When a Ti vacancy in a stack of amorphous Ta2O5 between TiN(001) electrodes with 5.2 more O per nm² (outermost electrode layer at interface 1, site coordinated by 5 N + 1 O, 8.6×10¹³ cm⁻²) is calculated with DFT (r2SCAN) (remark: one site in one model), the shortest cross-vacancy distance d_O–N is 2.95 Å.